Computed values

Crystal & System & Method & Remark & Result \\
\hline
amorphous In-Ga-Zn oxide (In:Ga:Zn = 5:1:6) & In atom (with a share of the trapped electrons; neighbours O at 2.07, 2.13, 2.18 and 2.28 Å; nearest metal Ga at 2.70 Å; 1.83 Å from the defect) at an O vacancy (charge 0; the missing O was bonded to 2 In, 1 Ga and 1 Zn; nearest metals Ga at 1.6 Å, In at 1.8 Å, Zn at 2.3 Å, In at 2.7 Å and In at 3.5 Å) & HSE06 on r2SCAN geometries & such values missed their lab check, which had only other elements; a learned potential made the glass & ¹¹⁵In NMR quadrupolar coupling parameter C_Q 374 MHz; η$_Q$ 0.26 \\
amorphous ternary oxide containing indium and gallium in a mole ratio of 1 to 5 & In atom (bonded to 6 O at 2.04 to 2.32 Å), quenched sample no. 2, free of defects & HSE06 on r2SCAN geometries & such values missed their lab check, which had only other elements; a learned potential made the glass & ¹¹⁵In NMR quadrupolar coupling parameter C_Q 210 MHz \\